Computed values

Q: What does HSE06 give for Sc2BiO in P4/nmm?
A: The electronic DOS in a window of about ±0.2 eV centered on the Fermi energy is 0.354 states/eV per atom.